With r2SCAN, we obtain for Ga on Si's site next to N on O's site in α-quartz SiO2 (space group P3221) (remark: the host may rearrange around Ga_Si–N_O(+3); Ga_Si–N_O(+3) may not be converged) a metastable (+3/+2) thermodynamic transition level above the valence band edge of 0.12 eV.

With r2SCAN, we obtain for the Y-Ca pair (Y<sub>Hf</sub>–Ca<sub>Hf</sub>) in monoclinic hafnia (space group P2<sub>1</sub>/c) (remark: the host may rearrange around Ca_Hf–Y_Hf(-1)) a metastable (−1/−2) thermodynamic transition level above the valence band edge of 1.11 eV.